{"formula": "ZnAlPS", "sg": "R3m", "xc": "PET-MAD-S 1.6+D3(BJ) (machine-learned potential)", "lowest ω_opt(Γ) (< 0 if imaginary) [cm-1]": 88.88}
{"formula": "Hg5Se2Te3", "sg": "I-4m2", "xc": "Stillinger-Weber (force field)", "lowest ω_opt(Γ) (< 0 if imaginary) [cm-1]": 30.69}